Computed values

At the r2SCAN + a Boltzmann size-effect model level, rhodium monotelluride (RhTe) (space group P6_3/mmc, No. 194) (J ∥ [-12-10] on (10-10), single crystal, Fuchs-Sondheimer-type diffuse surfaces with p = 0) (remark: not checked against measurements; its bulk resistivity comes from a calculation that missed its lab check) shows a thin-film resistivity at 295 K and 5 nm thickness of 37.7 μΩ-cm, a thin-film resistivity at 295 K and 10 nm thickness of 32.9 μΩ-cm and a thin-film resistivity at 295 K and 20 nm thickness of 30.4 μΩ-cm.
According to r2SCAN+rVV10, a free-standing (001) slab of tetragonal (P42/nmc) HfO2 with 6 cation layers (indices based on a 3.6 × 3.6 × 5.2 Å unit cell, bare surfaces) (remark: not checked against measurements) has an ECN of cation layer 1 from each surface, averaged over the two sides of 4.6, an ECN of cation layer 2 from each surface, averaged over the two sides of 5.8 and an ECN of cation layer 3 from each surface, averaged over the two sides of 6.3.
At the r2SCAN+rVV10//rev-vdW-DF2 level, CH3O adsorbed on Rh(111) precovered with 3.0 CH2CHCH2 per nm² (1.01 nm² cell) (remark: the same calculation in rev-vdW-DF2 missed its lab check on clean surfaces; the slab's lower magnetic state isn't used) shows an E_form (ref. CH4(g), H2O(g), H2(g)) of 0.96 eV and a change in E_ads with respect to the pristine surface (positive = less strongly bound) of 0.16 eV.
According to r2SCAN, a Ga atom (neighbours O at 1.88, 1.89, 1.91 and 2.00 Å; nearest metal Zn at 2.77 Å; 1.77 Å from the defect) with the most spin in its sphere at an O vacancy (charge +1; the missing O was bonded to 2 In and 1 Ga; nearest metals Ga at 1.8 Å, In at 2.2 Å, In at 2.2 Å, Ga at 3.3 Å and Ga at 3.5 Å) in amorphous InGaZnO_x (In/Ga/Zn molar ratio 1/1/2) (remark: a learned potential made the glass; it may ionize in a larger cell; this form is never the stable one in HSE06) has an integrated s spin density within the atom's PAW sphere of 0.038 electrons, a p-projected spin density integrated over the atomic PAW sphere of 0.046 electrons and an on-site d spin population (PAW sphere) of 0.010 electrons.
According to LAK, Al3 C4 Y5 (space group P4/mbm, No. 127) (crystal structure from r2SCAN) has a G/A (ballistic) across (001) of 0.254 ×10¹⁵ S/m², a G/A (ballistic) across (100) of 0.189 ×10¹⁵ S/m², a G/A (ballistic) across (110) of 0.200 ×10¹⁵ S/m², a G/A (ballistic) across (101) of 0.252 ×10¹⁵ S/m² and a G/A (ballistic) across (111) of 0.250 ×10¹⁵ S/m².
At the r2SCAN-D4/SMD//B3LYP-D4 with 12 explicit outer waters level, the aqueous half-reaction [Sn(OH)4(H2O)2] + 2 H⁺ + 2 e⁻ ⇌ [Sn(OH)2(H2O)] + 3 H2O (remark: the method's mean absolute error on like measurements is 0.30 V) shows an E° vs SHE of 0.00 V.
According to transition-state theory on optB88-vdW//r2SCAN+rVV10, the reaction [C2H3O2]* + Ru(tmm)(CO)3 → [C2H3O2]Ru(tmm)(CO)2* + CO (Ru(tmm)(CO)3 = tricarbonyl(trimethylenemethane)ruthenium) at a full inhibitor layer of acetic acid (bound by AcOH + OH* → C2H3O2* + H2O; 3.9 per nm²), less one molecule per cell, on a-Ta2O5 slab with 4.7 surface OH per nm² (A = 1.27 nm², P = 10 Pa) (remark: not checked against measurements; from a constrained structure, not a true saddle; one patch of a glass that a learned potential made; the slab has a lower form; with estimated vibrations) has a log10 of the net rate per site in s⁻¹ at 150 °C, for this reaction in the absence of competing ones of -8.2, a log10 of the net rate per site in s⁻¹ at 250 °C, for this reaction in the absence of competing ones of -5.4 and a log10 of the net rate per site in s⁻¹ at 350 °C, for this reaction in the absence of competing ones of -4.6.
At the harmonic transition-state theory on RPBE//rev-vdW-DF2 level, the surface reaction SiCl2F_ads → SiClF_ads + Cl_ads on NiSi(111), Ni/Si termination shows a log₁₀ of the forward rate constant kf (s⁻¹) at 200 °C of 8.9, a log₁₀ of the forward rate constant kf (s⁻¹) at 300 °C of 9.6, a log₁₀ of the forward rate constant kf (s⁻¹) at 400 °C of 10.1 and a log10 of the reverse rate coefficient in s⁻¹ per surface site at 300 °C, for unit coverages of the reacting species of 5.4.
According to RPBE//r2SCAN+rVV10, the removal of one surface atom as H2O(g) on hydroxylated α-quartz SiO2(0001) (9.7 geminal silanols/nm²) after adsorption of 5.6 HF/nm² (simulation cell with a 1.44 nm² cross-section parallel to the surface) (remark: not checked against measurements; an upper bound) has an energy cost of removal at the easiest site found, with any ligands abstracted from the surface of 0.31 eV.
At the ωB97M-V//ωB97X-D3(BJ) level, the gas-phase dissociation TiEtCl2⁺ → TiCl2 + C2H5⁺ (remark: not checked against measurements) shows an E_diss at 0 K of 2.57 eV.
At the r2SCAN with half a core hole level, an O atom (neighbours Ga at 1.83 Å (which has 4 O), Zn at 1.98 Å (5 O), In at 2.04 Å (5 O)) in InGaZnO4 in the amorphous state (pristine structure from quench run 3, 1 eV line broadening, absolute energy scale set by the measured peak of ZnO) (remark: such values missed their lab check; a learned potential made the glass) shows an E_onset (O K-edge, σ = 0.25 Mb) of 531.51 eV, an E_centroid (O K-edge XAS, 528–548 eV) of 538.75 eV, an O K-edge XAS peak position (1st of 3 peaks) of 535.3 eV, an O K-edge NEXAFS peak energy (2nd peak out of 3) of 538.9 eV and an oxygen K-edge NEXAFS peak position (3rd peak out of 3) of 543.7 eV.
At the HSE06 level, O_S in a penta-PdS2 single layer without substrate (remark: such sites, shapes and spins missed their lab check) shows a total spin magnetisation (q = +1) of 1 μB, a shortest O–S bond length, charge state +1 of 1.57 Å, a Bader charge on O (q = +1) of -1.15 e, a total spin magnetisation (q = 0) of 0.0 μB, a shortest O–S bond length, charge state 0 of 1.65 Å and a Bader charge on O (q = 0) of -1.11 e.